First-principles data

When Au2SiCO (space group Amm2) is calculated with PBEsol, the E_form is 0.4 eV per atom.

We ran SevenNet-l3i5 (machine-learned potential) on BaIn2Si2O8 (space group P-3) and found that its E_form is -2.4 eV per atom.

When MoWN2 (space group P-3m1) is calculated with PBE, the E_form is -0.3 eV per atom.

We ran PBE on Nd5Co21B4 (space group P6/mmm) and found that its E_form is -0.2 eV per atom.

We ran WC on Sn3GeSi2N8 (space group C2) (remark: doubtful: it includes the strain energy of another functional's geometry) and found that its E_form is -0.3 eV per atom.

When Ga4ZnCdO8 (space group F-43m) is calculated with PBEsol, the E_form is -1.8 eV per atom.

When Ta2Pb3O8 (space group C2) is calculated with r2SCAN, the E_form is -2.2 eV per atom.

When CrMnO4 (space group Cmmm) is calculated with PBEsol, the E_form is -1.9 eV per atom.

We ran PBEsol on NaKNiF4 (space group I4mm) and found that its E_form is -2.2 eV per atom.

We ran r2SCAN on PdFeTiSi2 (space group I-4m2) (remark: doubtful: it includes the strain energy of another functional's geometry) and found that its E_form is -0.4 eV per atom.

When FeNi3 (space group Pmmm) is calculated with PET-OMat-S (machine-learned potential), the E_form is -0.1 eV per atom.

When Ta2Mn2CaO9 (space group Cmc21) is calculated with PBE+U, the E_form is -2.9 eV per atom.

We ran MACE-MPA-0 (machine-learned potential) on Sn3Si7 (space group R3m) and found that its E_form is 0.1 eV per atom.

When ThSbSe (space group P4/nmm) is calculated with AM05, the E_form is -1.3 eV per atom.

We ran PBE on TaNb2P3 (space group Cm) (Cm order with 25% unlike pairs) (remark: doubtful: it includes the strain energy of another functional's geometry) and found that its E_form is -1.0 eV per atom.

We ran SevenNet-l3i5 (machine-learned potential) on ZnSe2O5 (space group C2/c) and found that its E_form is -0.9 eV per atom. When ZnSe2O5 (Pbcn) is measured, the formation enthalpy is -888.3 kJ/mol (298 K, approximate, derived from dissolution enthalpy, acid solution calorimetry).